First-principles data

Ba2GdPaO6 (space group C2/m) was studied in DFT (r2SCAN), where its nearest-neighbour Pa–O distance equals 2.18 Å, its nearest-neighbour Gd–O distance equals 2.30 Å and its nearest-neighbour Ba–O distance equals 2.67 Å.
Within DFT (r2SCAN), Hf3Ti2Sb3 (space group P63/mcm) is found to have a distance between nearest titanium atoms of 2.76 Å and a nearest-neighbour Hf–Sb distance of 2.85 Å.
C14H13BN6ORuS (space group P-1) was studied in r2SCAN+rVV10, where its nearest-neighbour C–H distance equals 1.08 Å, its nearest-neighbour C–O distance equals 1.16 Å, its nearest-neighbour B–H distance equals 1.20 Å, its nearest-neighbour C–N distance equals 1.34 Å, its distance between nearest carbon atoms equals 1.36 Å and its nearest-neighbour C–S distance equals 1.74 Å.
Within r2SCAN+rVV10, Tl2PbS3 (space group Immm) is found to have a nearest-neighbour Pb–S distance of 2.86 Å and a nearest-neighbour Tl–S distance of 2.86 Å.
Within r2SCAN+U+rVV10, Cs2NiAuO4 (space group Fdd2) is found to have a nearest-neighbour Ni–O distance of 1.78 Å, a nearest-neighbour Au–O distance of 1.99 Å and a nearest-neighbour Cs–O distance of 2.78 Å.
Zr2AgAl (space group P4/mmm) was studied in DFT (r2SCAN), where its nearest-neighbour Zr–Al distance equals 2.96 Å and its nearest-neighbour Zr–Ag distance equals 3.03 Å.
CsLuCr2O8 (space group P-3m1) was studied in DFT (r2SCAN), where its nearest-neighbour Cr–O distance equals 1.60 Å, its nearest-neighbour Lu–O distance equals 2.18 Å and its nearest-neighbour Cs–O distance equals 3.26 Å.
Within r2SCAN+rVV10, Ba4AlSb4 (space group P42/nmc) is found to have a nearest-neighbour Al–Sb distance of 2.71 Å and a nearest-neighbour Ba–Al distance of 3.44 Å.
CaYMg14 (space group P-6m2) was studied in DFT (r2SCAN), where its distance between nearest magnesium atoms equals 3.17 Å, its nearest-neighbour Y–Mg distance equals 3.23 Å and its nearest-neighbour Ca–Mg distance equals 3.27 Å.
CuAu5 (space group Cmmm) was studied in DFT (r2SCAN), where its distance between nearest gold atoms equals 2.82 Å and its nearest-neighbour Cu–Au distance equals 2.83 Å.
Sr2Ag3In4Al (space group P-4m2) was studied in DFT (r2SCAN), where its nearest-neighbour Ag–In distance equals 2.73 Å, its nearest-neighbour In–Al distance equals 2.79 Å and its nearest-neighbour Sr–Ag distance equals 3.51 Å.
Within DFT (r2SCAN), Tl2InNpO6 (space group Fm-3m) is found to have a nearest-neighbour Np–O distance of 2.03 Å, a nearest-neighbour In–O distance of 2.19 Å and a nearest-neighbour Tl–O distance of 2.98 Å.
K2NaHoCl6 (space group P21/c) was studied in r2SCAN+rVV10, where its nearest-neighbour Ho–Cl distance equals 2.61 Å, its nearest-neighbour Na–Cl distance equals 2.72 Å and its nearest-neighbour K–Cl distance equals 3.10 Å.
Within DFT (r2SCAN), Fe6GaSi (space group P4/mmm) is found to have a distance between nearest iron atoms of 2.46 Å, a nearest-neighbour Fe–Si distance of 2.46 Å and a nearest-neighbour Fe–Ga distance of 2.51 Å.
Within DFT (r2SCAN), Sm10Au3As8O10 (space group I4/m) is found to have a nearest-neighbour Sm–O distance of 2.28 Å, a distance between nearest arsenic atoms of 2.54 Å and a nearest-neighbour Au–As distance of 2.55 Å.
Within DFT (r2SCAN), TiIrSi (space group P-62m) is found to have a nearest-neighbour Ir–Si distance of 2.39 Å and a nearest-neighbour Ti–Si distance of 2.67 Å.